Crystal; Space group; Functional; Absorption of a small sphere in water (400 to 700 nm) [μm²/μm³]; Absorption of a small sphere in water (700 to 1350 nm) [μm²/μm³]
MgAu4Zn2In; R-3m, No. 166; r2SCAN; 9.0; 2.4
LaCu3Al2; Cmcm, No. 63; r2SCAN; 16; 5.6